DFT results

According to DFT (r2SCAN), substitutional Si on the Bi site (SiBi) in Ag$_{4}$SnBi (F$\bar{4}$3m) (1/4 substitution) (remark: doubtful) has a substitution energy of 0.79 eV.

At the DFT (LDA) level, SrAgAl$_{6}$ (P4/mmm) (remark: doubtful: it includes the strain energy of another functional's geometry) shows a ΔH$_{f}$ of -0.19 eV/atom.

At the SevenNet-0 (machine-learned potential) level, ordered In$_{1.5}$Al$_{0.5}$O$_{3}$ (P$\bar{6}$m2) shows a V/N of 12.7 Å³ per atom.

According to DFT (PBEsol), substitutional Sb on the Te site (SbTe) (next to 1 Cd and 3 Zn) in ordered Mg$_{0.25}$Cd$_{0.5}$Zn$_{0.25}$Te (R3m) (1/16 substitution) (remark: doubtful) has a net spin magnetic moment per cell of 0.443 μ_B and a largest local magnetic moment (spin contribution) of 0.064 μ_B.

According to hybrid DFT (HSE06), the (010) surface of TaPt5 (Cmmm) (17.7 Å film) (remark: doubtful: it includes the strain energy of another functional's geometry) has a γ$_{surf}$ of 1.64 J m⁻².

According to HISS, a sheet of ZrS$_{2}$Br$_{2}$ (P$\bar{1}$) (1 monolayer) has an electron affinity (EA) of 4.24 eV.

At the r²SCAN+rVV10 level, a neutral Cd monovacancy (VCd) (next to 4 Se) in ordered CdS$_{0.4}$Se$_{0.6}$ (I$\bar{4}$m2) (pure-element reservoirs, 30-atom supercell) shows a ΔE$_{f}$ of 3.95 eV.

At the hybrid DFT (HSE06) level, a neutral In-on-Pt antisite defect (InPt) (site 3 of 4) in Pt$_{9}$ZnIn$_{2}$ (P4/mmm) (pure-element reservoirs, 24-atom supercell) (remark: doubtful: it includes the strain energy of another functional's geometry) shows a ΔE$_{f}$ of -0.27 eV.

According to DFT (PBEsol), ordered In$_{0.4}$Al$_{0.6}$P$_{0.4}$As$_{0.6}$ (Imm2) has a ΔH$_{f}$ of -0.36 eV/atom.

According to HSEsol, the CrPd$_{4}$(001) surface (I4/m) (7.7 Å thin film) (remark: not the ground state) has a density of states N(E) averaged over approximately E$_{F}$ ± 0.2 eV of 0.409 states/eV per atom, a near-E$_{F}$ spin polarization of 54.66 % and a largest local magnetic moment (spin contribution) of 3.828 μ_B.

At the hybrid DFT (HSE06) level, a (100) film of YCo$_{2}$BGe (film thickness ~7 Å, plane indexed on the ordered lattice, Cu replacing the outermost Co atoms) shows a workfunction of 3.38 eV.

At the DFT (r2SCAN) level, BaMg2AgSi (Fmm2) shows a V/N of 25.1 Å³ per atom.

According to hybrid DFT (HSE06), substitutional Sb on the Ir site (SbIr) in Ca$_{2}$IrCuN (P4/mmm) (1/6 substitution) has a substitution energy of 1.64 eV.

According to r²SCAN+SOC, the Ta$_{2}$W$_{5}$(0001) surface (R$\bar{3}$m) (19.3 Å thin film) has a γ$_{surf}$ of 3.73 J m⁻².

At the MACE-MPA-0 (machine-learned potential) level, a neutral Sn monovacancy (VSn) in Fe$_{3}$GaSn$_{2}$ (P6/mmm) (pure-element reservoirs, 36-atom supercell) shows a ΔE$_{f}$ of 1.69 eV.

At the HISS level, the TlTaF$_{6}$(110) surface (Fm$\bar{3}$m) (10.0 Å thin film) shows an ionization potential (IP) of 9.25 eV.

According to DFT (r2SCAN), the ordered Hf$_{0.25}$Ti$_{0.75}$As$_{0.5}$P$_{0.5}$(11$\bar{2}$0) surface (P3m1) (7.1 Å thin film) has an average nearest-neighbour interatomic distance of 2.426 Å, a geometric slab thickness excluding atomic radii of 5.825 Å and a minimum nearest-neighbour distance of 2.344 Å.

According to PET-MAD-S 1.6 (machine-learned potential), HgBi$_{2}$ (P$\bar{3}$m1) has a V/N of 33.4 Å³ per atom.

According to PET-MAD-S 1.6+D3(BJ) (machine-learned potential), the AgHg$_{2}$InS$_{4}$(010) surface (Cm) (6.2 Å thin film) has a γ$_{surf}$ of 0.38 J m⁻².

According to SG4, a sheet of Hf$_{2}$Sn$_{3}$Se$_{10}$ (C2/m) (1 monolayer) has a calculated bandgap energy of 0.00 eV.

According to DFT (r2SCAN), the Hf$_{5}$TaFe$_{4}$(110) surface (P4/mmm) (6.6 Å thin film) has a calculated bandgap energy of 0.00 eV.

At the optB88-vdW level, Bi substituting for Ta in 3R-TaSe2 (R3m) (6.25% Bi) shows a density of states N(E) averaged over approximately E$_{F}$ ± 0.4 eV of 0.544 states/eV per atom.

According to DFT (PBEsol), a neutral Se-on-Te antisite defect (SeTe) (site 3 of 3) in ordered PtS$_{0.5}$Se$_{0.75}$Te$_{0.75}$ (Pm) (pure-element reservoirs, 24-atom supercell) has a ΔE$_{f}$ of -0.03 eV.

At the DFT (LDA) level, IrNiCu2Al4 (Cmm2) shows a density of states N(E) averaged over approximately E$_{F}$ ± 0.4 eV of 0.282 states/eV per atom.

According to optB88-vdW, ordered Zr$_{0.5}$Ti$_{0.5}$Pd (P4/mmm) has a V/N of 17.2 Å³ per atom.

At the DFT (r2SCAN) level, Cs$_{2}$AuCdO (P$\bar{1}$) shows a density of states N(E) averaged over approximately E$_{F}$ ± 0.4 eV of 0.177 states/eV per atom.

According to BEEF-vdW, CoSn2 (I4/mcm) has a ΔH$_{f}$ of -0.02 eV/atom.

According to BLYP, Mg$_{2}$PtGaO$_{6}$ (R3) has a density of states N(E) averaged over approximately E$_{F}$ ± 0.4 eV of 0.449 states/eV per atom.

At the SOGGA level, TiRu$_{5}$Al$_{4}$ (P4/mmm) shows a density of states N(E) averaged over approximately E$_{F}$ ± 0.4 eV of 0.688 states/eV per atom.

At the rVV10 level, substitutional As on the Se site (AsSe) in Nb$_{2}$Pt$_{3}$S$_{8}$Se$_{2}$ (P$\bar{3}$m1) (1/6 substitution) shows a density of states N(E) averaged over approximately E$_{F}$ ± 0.4 eV of 0.389 states/eV per atom.

According to PBEsol+DMFT, a (001) film of VPt3 (about 9 Å thick ({0001} on the underlying hexagonal axes)) has a largest lasting magnetic moment of any d shell in the paramagnetic regime of 0.729 μ_B, a highest instantaneous on-site magnetic moment of the d electrons of 2.033 μ_B and a mass enhancement m*/m of 1.315.

At the vdW-DF-cx level, S substituting for Se (next to 1 Mo and 2 Ti) in TiMo3Se3Te5 (P1) (1 in 6) shows a density of states N(E) averaged over approximately E$_{F}$ ± 0.4 eV of 0.469 states/eV per atom.